Calculated properties

- H-covered Si(110), band of the Si-H stretch of SiH bonded to Ge and two Si (one mode per cell) at the reacting site before the step H* + H* → H2(g) (at two bonded surface atoms (Ge-H and Ge-H)), 1.3 nm² cell: rev-vdW-DF2 ν̃_harm 2075 cm^-1
- alpha-quartz SiO2 (space group P3221), N on O's site next to interstitial H, charge 0, C1 symmetry, local vibrational mode: the 2nd highest of 3, a bend or wag of H across its bond to N: HSE06 at r2SCAN's lattice (remark: may lie within the host's longitudinal optical band) ν_harm 1265 cm^-1
- monoclinic HfO2 (space group P21/c), Be on Hf's site, charge -2, C1 symmetry, local vibrational mode: the highest of 2: DFT (r2SCAN) (remark: its lab check passed, but had no case like this) ν_harm 999 cm^-1, ω_harm (¹⁶O→¹⁸O, one O at 1.53 Å from defect Be) 990 cm^-1